Computed values

With DFT-r2SCAN, we obtain for PdCo<sub>2</sub>NiTe<sub>6</sub> (space group R3) a Bader partial charge averaged over Ni sites of 0.12 e, a Bader partial charge averaged over Co sites of 0.23 e, a Bader partial charge averaged over Pd sites of -0.15 e and a Bader partial charge averaged over Te sites of -0.07 e.